First-principles data

amorphous GaZnO_x (Ga/Zn = 1/2), O atom (bonded to 1 Ga and 3 Zn; 2.55 Å from the defect) at an O vacancy (charge +2; the missing O was bonded to 1 Ga and 3 Zn; nearest metals Ga at 2.1 Å, Zn at 2.4 Å, Zn at 2.4 Å, Zn at 2.6 Å and Zn at 3.3 Å) / LAK on r2SCAN geometries (remark: such values missed their lab check; a learned potential made the glass; includes a lasting rearrangement of the glass) / quadrupole coupling C_Q of ¹⁷O: -1.26 MHz